We ran r2SCAN on PdNi₂Ge₂ (Cmcm) and found that its computed band gap is 0.00 eV.
When Cd₃MgY₂As₂Se₄ (Cm) is calculated with r²SCAN+rVV10, the density is 5.37 g cm⁻³, the energy above the convex hull of competing phases is 47 meV atom⁻¹ and the cohesive energy E_c is 3.79 eV atom⁻¹.
When Ga₃₅ZnN₃₆ (P3m1) is calculated with r2SCAN, the ΔE_f is -0.62 eV atom⁻¹.
When the (112̄0) surface of GaPt₂Er (P6₃/mmc) is calculated with r2SCAN, the E_surf is 1.46 J/m2.
We ran r²SCANh on Zn₁₅SrSeS₁₅ (Pmc2₁) and found that its computed E_g^dir is 3.24 eV, its density is 4.11 g cm⁻³ and its energy above the convex hull of competing phases is 27 meV atom⁻¹.
When (H3O)Ti2O3(HF)F3·2H2O (P-1) is calculated with r²SCAN+rVV10, the atomic volume is 9.3 Å^3/atom.
When ZnCd₄S₅ (R3m) is calculated with r2SCAN (remark: no self-trapped carrier was found), the STH binding energy is 0.00 eV.
We ran r²SCAN+rVV10 on Cu₃CsGe₄Si₃S₁₂ (P4̄3n) and found that its shear modulus of elasticity is 25 GPa and its elastic modulus (E) is 62 GPa.